With r2SCAN, we obtain for lithium oxalate (Li2C2O4) in #14 a mass density of 2.27 g/cm³, a decomposition energy (negative if stable) of 65 meV atom⁻¹ and a cohesive energy of the solid of 5.43 eV/atom. With r2SCAN+U, we obtain for Nd2NiO4 in P42/ncm a mass density of 7.41 g/cm³ and a decomposition energy (negative if stable) of 26 meV atom⁻¹. With r2SCAN+rVV10, we obtain for Cs4TlInSb4 in #62 a mass density of 5.01 g/cm³, a decomposition energy (negative if stable) of 14 meV atom⁻¹ and a cohesive energy of the solid of 2.45 eV/atom. With r2SCAN, we obtain for Nb2FeOsSb2 in #115 a mass density of 10.02 g/cm³, a decomposition energy (negative if stable) of 23 meV atom⁻¹ and a cohesive energy of the solid of 5.42 eV/atom. With r2SCAN, we obtain for CoAlO3 in R3c a mass density of 5.24 g/cm³, a decomposition energy (negative if stable) of 12 meV atom⁻¹ and a cohesive energy of the solid of 5.67 eV/atom. Calculations on ZnIn3AsSe4 in #160 with r2SCAN yield a mass density of 4.94 g/cm³, a decomposition energy (negative if stable) of 6 meV atom⁻¹ and a cohesive energy of the solid of 3.08 eV/atom. Calculations on Ta2NbN5 in #63 with r2SCAN yield a mass density of 8.51 g/cm³, a decomposition energy (negative if stable) of 3 meV atom⁻¹ and a cohesive energy of the solid of 6.96 eV/atom. Calculations on Ti3Os3Si2P in P-62m with r2SCAN+rVV10 yield a mass density of 10.49 g/cm³, a cohesive energy of the solid of 6.77 eV/atom and a D(EF) of 0.43 per eV per atom. With r2SCAN, we obtain for MgZnAl2Sb2Te2 in P21 a mass density of 4.40 g/cm³, a decomposition energy (negative if stable) of 35 meV atom⁻¹ and a cohesive energy of the solid of 3.01 eV/atom. Calculations on LiAlCr4O8 in #216 with r2SCAN+U yield a mass density of 4.46 g/cm³ and a decomposition energy (negative if stable) of -3 meV atom⁻¹. Calculations on GaAlO3 in I-4m2 with r2SCAN yield a mass density of 4.91 g/cm³, a decomposition energy (negative if stable) of 187 meV atom⁻¹ and a cohesive energy of the solid of 5.50 eV/atom. Calculations on Y4BS3 in #221 with PBEsol yield a mass density of 4.83 g/cm³, a decomposition energy (negative if stable) of 54 meV atom⁻¹ and a D(EF) of 0.24 per eV per atom.